Simulation summary

Calculations on Ba2TiTaO6 (P4/mmm, No. 123) with rMS-RPBEl (remark: doubtful: it includes the strain energy of another functional's geometry) yield a heat of formation of -2.9 eV/atom.

With LDA, we obtain for RbRhS2 (R-3m) a heat of formation of -1.0 eV/atom.

Calculations on Au3Hg2 (I4/mmm, No. 139) with PBEsol yield a heat of formation of 0.0 eV/atom.

With r²SCAN+D3(BJ), we obtain for LaY3TeSe3At4 (Cm) a heat of formation of -1.9 eV/atom.

With LDA, we obtain for Nb2CrMn (Fm-3m, No. 225) a heat of formation of 0.0 eV/atom.

With r2SCAN, we obtain for KRbSiF2Cl4 (Cm, No. 8) a heat of formation of -2.3 eV/atom.

With PET-OMAD-S (machine-learned potential), we obtain for Ca2CdH6 (Fm-3m) a heat of formation of -0.2 eV/atom.

With OFR2, we obtain for MgGaAlO4 (Imma, No. 74) (remark: doubtful: it includes the strain energy of another functional's geometry) a heat of formation of -2.6 eV/atom.

Calculations on Ba2CaSnSe3S (Pm, No. 6) with PBEsol yield a heat of formation of -1.6 eV/atom.

With r2SCAN, we obtain for CsRbSn2O3 (R-3m) a heat of formation of -1.6 eV/atom.

With LDA, we obtain for GeSi6C (P-42m, No. 111) a heat of formation of 0.2 eV/atom.

Calculations on AgCuTl2Se4 (I-42m, No. 121) with r2SCAN yield a heat of formation of -0.3 eV/atom.